{"compound": "orthorhombic Sr2Bi2O5", "space_group": "Ima2", "method": "r²SCAN", "electric field gradient Vzz at Sr [×10²¹ V/m²]": 7.19, "asymmetry parameter of the electric field gradient at Sr": 0.60, "absolute value of the nuclear quadrupole coupling constant of strontium [MHz]": 53.0, "highest NQR transition frequency for Sr [MHz]": 8.57}
{"compound": "rhombohedral BaScF6", "space_group": "R-3m", "method": "r²SCAN", "product of resistivity and electron mean free path along the least favourable axis [×10⁻¹⁶ Ω m²]": 291, "transport spin polarisation [%]": -100}
{"compound": "TmSc2Cu", "space_group": "Pnma", "method": "r²SCAN", "nearest-neighbour bond length d(Sc–Cu) [Å]": 2.63, "nearest-neighbour bond length d(Tm–Cu) [Å]": 2.70}
{"compound": "trigonal Nb3Ru3Ge2Si", "space_group": "P31m", "method": "r²SCAN", "Ge 4p electron count per atom (filled states)": 2.9, "Ge 4p-band center vs. EF (occupied states) [eV]": -3.99, "Si 3p electron count per atom (filled states)": 2.7, "Si 3p-band center vs. EF (occupied states) [eV]": -4.33}
{"compound": "orthorhombic LaSn2", "space_group": "Cmmm", "method": "r²SCAN", "N(EF) with SOC [per eV per atom]": 0.45}
{"compound": "tetragonal Cs2RbCdH5", "space_group": "I4/mcm", "method": "r²SCAN", "conduction-band effective mass parallel to the ab plane [m_e]": 0.54, "c-axis electron effective mass [m_e]": 0.46}
{"compound": "tetragonal Y5Al3", "space_group": "I4/mcm", "method": "r²SCAN", "product of resistivity and electron mean free path along the least favourable axis [×10⁻¹⁶ Ω m²]": 43.1}
{"compound": "Ba3Mg4Au4", "space_group": "I-43m", "method": "r²SCAN", "enthalpy of formation [eV per atom]": -0.57}
{"compound": "PrRh2B2C", "space_group": "I4/mmm", "method": "r²SCAN", "product of resistivity and electron mean free path along the least favourable axis [×10⁻¹⁶ Ω m²]": 16.2}
{"compound": "Zn2P2Se6", "space_group": "C2/m", "method": "r2SCAN+rVV10", "valence-band hole effective mass at an angle of 3° to the reciprocal axis c* [m_e]": 4.1, "effective mass of holes in the plane normal to that direction [m_e]": 0.43}
{"compound": "hexagonal CaYPt4Sn2", "space_group": "P-6m2", "method": "r²SCAN", "nearest-neighbour bond length d(Pt–Sn) [Å]": 2.70, "nearest-neighbour bond length d(Y–Pt) [Å]": 2.99, "nearest-neighbour bond length d(Ca–Pt) [Å]": 3.04}
{"compound": "Sr2Cu(SeO3)2Cl2", "space_group": "P21/c", "method": "r2SCAN+U", "electric field gradient Vzz at Sr [×10²¹ V/m²]": -4.59, "asymmetry parameter of the electric field gradient at Sr": 0.30, "absolute value of the nuclear quadrupole coupling constant of strontium [MHz]": 33.9, "highest NQR transition frequency for Sr [MHz]": 5.60, "electric field gradient Vzz at Cu [×10²¹ V/m²]": -18.5, "asymmetry parameter of the electric field gradient at Cu": 0.06}
{"compound": "tetragonal Sc2Pd9Zn", "space_group": "P4/mmm", "method": "r²SCAN", "absorptive part of the interband relative permittivity at 0.5 eV": 78, "absorptive part of the interband relative permittivity at 0.75 eV": 38, "absorptive part of the interband relative permittivity at 1 eV": 20, "absorptive part of the interband relative permittivity at 1.25 eV": 15, "absorptive part of the interband relative permittivity at 1.5 eV": 15, "absorptive part of the interband relative permittivity at 2 eV": 21}
{"compound": "tetragonal Ta5Cu4Ge4", "space_group": "I4/m", "method": "r²SCAN", "unscreened intraband plasma energy [eV]": 2.65, "minimum unscreened plasma energy over polarizations [eV]": 2.36, "lowest-energy plasmon [eV]": 19.59, "solar absorptance at zero transmittance [%]": 46, "visible light transmittance of a 10 nm film [%]": 24, "width of the hyperbolic region [eV]": 0.00}
{"compound": "Rb3PaPu2Te6", "space_group": "C2/m", "method": "HSE06", "theoretical minimum direct band gap [eV]": 0.48}
{"compound": "orthorhombic K2CuVS4", "space_group": "Fddd", "method": "HSE06", "theoretical minimum direct band gap [eV]": 2.51, "bandgap calculated with spin–orbit coupling (SOC) [eV]": 2.28}